Computed values

Cd$_2$HgSe$_2$Te [Imm2], (100)-oriented surface, thickness t = 11.0 Å by r2SCAN meta-GGA → ionization energy 5.46 eV
Co$_3$Si [P6$_3$/mmc], magnesium on the silicon site, substitution level 1/6 by r2SCAN meta-GGA → substitution energy 0.05 eV
Fe$_3$Ni$_4$PdPt$_4$ [Pm], neutral palladium-on-iron antisite (next to 6 Ni, 2 Pd and 4 Pt), 24-atom cell, chemical potentials of the pure elements by DFT (PBEsol) → defect formation energy 0.28 eV
Ge$_3$Ni$_2$Zr$_2$ [Cmcm] by N12 → computed band gap 0.00 eV
ordered AlAs$_{0.8}$Sb$_{0.2}$ [Imm2] by DFT-LDA (remark: doubtful: it includes the strain energy of another functional's geometry) → energy of formation -0.39 eV/atom
KGeO6I [P312] by TM (remark: doubtful) → hole mass (harmonic mean over directions) 4.985 m_e
CoPt5Ni6 [Immm], (001) surface, 16.8 Å film by r2SCAN meta-GGA → work function 5.20 eV
FeB-type MnB [Pnma] by r2SCAN meta-GGA → net moment 1.02 μB/atom; vs experiment: saturation moment per atom 0.96 μB (0 K)
Au$_3$Ba$_2$GeSn$_4$ [P-4m2], neutral tin-site vacancy (site 1 of 3), 30 atoms per supercell by DFT (PBEsol) → density of states within about 0.4 eV of the Fermi level 0.389 states/eV per atom
Co$_2$Si$_3$W [P-4m2], molybdenum on the tungsten site, substitution level 1/4 by HSE06 hybrid DFT → substitution energy -0.28 eV
CsAg3F6 [P1], neutral F vacancy (site 5 of 6), 30-atom cell, from the pure elements by N12 (remark: doubtful: it includes the strain energy of another functional's geometry) → defect formation energy 1.89 eV
LaScAl2 [P4/mmm], Zn substituting for Al, 25% Zn by HSE06 hybrid DFT → density of states within about 0.4 eV of the Fermi level 0.455 states/eV per atom